Formula & Symmetry & Theory & Remark & Result \\
\hline
AgIn3P2Te2 & P-4m2 & r2SCAN meta-GGA & - & a 4.325 Å; lattice parameter c 12.68 Å \\
MgCdPt$_{4}$Ga$_{2}$ & Cmmm & PET-MAD-S 1.6 (machine-learned potential) & doubtful: the cell is unstable against strain in DFT & bulk elastic modulus 155 GPa \\